Simulation summary

Calculations on B on Ga's site next to F on N's site in wurtzite GaN (space group P63mc) (charge 0, C3v symmetry, local vibrational mode: the 5th highest of 5, in a phonon gap) with r²SCAN yield a fraction of the mode's kinetic energy localized on the defect's F atom of 0.54, a fraction of the mode's kinetic energy localized on the defect's B atom of 0.12, a fraction of the mode's kinetic energy on one N atom 1.62 Å from the defect B atom of 0.05, a fraction of the mode's kinetic energy on an N atom 1.61 Å from the defect's B (larger fraction of 2 such atoms) of 0.05, a kinetic energy distribution (KED) fraction for the more weakly contributing of 2 N atoms located 1.61 Å from the defect B of 0.05 and a vibration angle of the defect's F atom with respect to the c-axis of 0 degrees.
With r²SCAN, we obtain for a carbon-on-silicon substitution in alpha-quartz silica (charge +1, C1 symmetry, local vibrational mode: the highest of 2) a fraction of the mode's kinetic energy localized on the defect's C atom of 0.67, a fraction of the mode's kinetic energy on one O atom 1.27 Å from the defect C atom of 0.20, a fraction of the mode's kinetic energy on one O atom 1.28 Å from the defect C atom of 0.08 and a vibration angle of the defect's C atom with respect to the c-axis of 53 degrees.
Calculations on the complex formed by a carbon-on-oxygen substitution and a silicon-on-aluminum substitution in alpha-alumina (space group R-3c) (charge -1, C1 symmetry, local vibrational mode: the highest of 2, mainly a stretch of Si-C) with r²SCAN yield a fraction of the mode's kinetic energy localized on the defect's C atom of 0.82, a fraction of the mode's kinetic energy localized on the defect's Si atom of 0.11, a fraction of the mode's kinetic energy on one Al atom 1.86 Å from the defect C atom of 0.02 and a vibration angle of the defect's C atom with respect to the c-axis of 53 degrees.
With r²SCAN, we obtain for the complex formed by a barium-on-hafnium substitution and a nitrogen-on-oxygen substitution in monoclinic hafnium oxide (charge +3, at a 3-fold site of O, C1 symmetry, local vibrational mode: the 2nd highest of 2, mainly a stretch of O-N) a fraction of the mode's kinetic energy localized on the defect's N atom of 0.58 and a fraction of the mode's kinetic energy on one O atom 1.28 Å from the defect N atom of 0.39.
Calculations on the complex formed by a substitutional nitrogen atom and oxygen in an interstitial position in diamond cubic silicon (charge -1, C1 symmetry, local vibrational mode: the 3rd highest of 4) with r²SCAN yield a fraction of the mode's kinetic energy localized on the defect's N atom of 0.75, a fraction of the mode's kinetic energy on a Si atom 1.62 Å from the defect's O atom of 0.11, a fraction of the mode's kinetic energy on a Si atom 1.84 Å from the defect's N atom of 0.07, a fraction of the mode's kinetic energy on a Si atom 1.80 Å from the defect's N atom of 0.06 and an angle between ⟨111⟩ and the displacement of the defect N atom of 23 degrees.
Calculations on the complex formed by a nitrogen-on-oxygen substitution and a tungsten-on-hafnium substitution in HZO (HfZrO₄) (space group Pc) (polar orthorhombic phase, Hf and Zr in alternate (001) planes, charge +1, at a 3-fold site of O, C1 symmetry, local vibrational mode: the only one, mainly a stretch of W-N) with r²SCAN yield a fraction of the mode's kinetic energy localized on the defect's N atom of 0.88 and a fraction of the mode's kinetic energy on a W atom 1.76 Å from the defect's N atom of 0.04.
With r²SCAN, we obtain for the complex formed by an oxygen-on-nitrogen substitution and hydrogen in an interstitial position in wurtzite aluminum nitride (charge 0, Cs symmetry, local vibrational mode: the highest of 3) a fraction of the mode's kinetic energy localized on the defect's H atom of 0.98 and a vibration angle of the defect's H atom with respect to the c-axis of 90 degrees.
With r²SCAN, we obtain for the complex formed by a nitrogen-on-carbon substitution and a sulfur-on-carbon substitution in 4H-silicon carbide (space group P6₃mc) (4H polytype, charge +1, Cs symmetry, local vibrational mode: the 2nd highest of 2, in a phonon gap) a fraction of the mode's kinetic energy localized on the defect's N atom of 0.59, a fraction of the mode's kinetic energy on a Si atom 1.87 Å from the defect's N atom of 0.10, a fraction of the mode's kinetic energy on a Si atom 1.82 Å from the defect's N atom (larger fraction of 2 such atoms) of 0.04, a fraction of the mode's kinetic energy on a Si atom 1.82 Å from the defect's N atom (smaller fraction of 2 such atoms) of 0.03 and a vibration angle of the defect's N atom with respect to the c-axis of 30 degrees.
With r²SCAN, we obtain for B on Si's site next to Hf on Si's site in beta-Si3N4 (space group P63/m) (charge -1, C1 but nearly Cs symmetry, local vibrational mode: the 2nd highest of 3, in a phonon gap) a fraction of the mode's kinetic energy on one N atom 1.78 Å from the defect B atom of 0.04 and a vibration angle of the defect's B atom with respect to the c-axis of 81 degrees.
Calculations on the complex formed by an oxygen antisite on the nitrogen site and hydrogen in an interstitial position in sinoite (disilicon dinitride oxide) (charge 0, C1 symmetry, local vibrational mode: the 2nd highest of 2, a bend or wag of H across its bond to Si, in a phonon gap) with r²SCAN yield a fraction of the mode's kinetic energy localized on the defect's H atom of 0.43, a fraction of the mode's kinetic energy on a Si atom 1.46 Å from the defect's H atom of 0.17, a mode kinetic energy fraction on the larger contributor of 2 nearby N atoms of 0.11 and a mode kinetic energy fraction on the smaller contributor of 2 nearby N atoms of 0.10.
Calculations on a carbon-on-oxygen substitution in cubic indium oxide (charge +2, C1 symmetry, local vibrational mode: the highest of 3, mainly a stretch of O-C) with r²SCAN yield a fraction of the mode's kinetic energy localized on the defect's C atom of 0.63, a fraction of the mode's kinetic energy on one O atom 1.27 Å from the defect C atom of 0.36 and an angle between ⟨110⟩ and the displacement of the defect C atom of 19 degrees.
With r²SCAN, we obtain for N on O's site next to Si on Ga's site in InGaZnO4 (space group P2/m) (Ga and Zn ordered in rows, charge +1, C1 symmetry, local vibrational mode: the 4th highest of 4) a fraction of the mode's kinetic energy on one O atom 1.69 Å from the defect Si atom of 0.37, a fraction of the mode's kinetic energy localized on the defect's Si atom of 0.24, a fraction of the mode's kinetic energy localized on the defect's N atom of 0.16, a fraction of the mode's kinetic energy on one O atom 1.67 Å from the defect Si atom of 0.10 and a fraction of the mode's kinetic energy on one O atom 1.64 Å from the defect Si atom of 0.04.
Calculations on the complex formed by a substitutional antimony atom and hydrogen in an interstitial position in diamond-cubic germanium (at the measured lattice, charge 0, C3v symmetry, local vibrational mode: the highest of 2, mainly a stretch of Ge-H) with r²SCAN (remark: the cell may be too small) yield a fraction of the mode's kinetic energy localized on the defect's H atom of 0.99 and an angle between ⟨111⟩ and the displacement of the defect H atom of 0 degrees.
With r²SCAN, we obtain for La on Zr's site next to interstitial H in monoclinic ZrO2 (space group P21/c) (charge -2, C1 symmetry, local vibrational mode: the highest of 3) a fraction of the mode's kinetic energy localized on the defect's H atom of 0.97.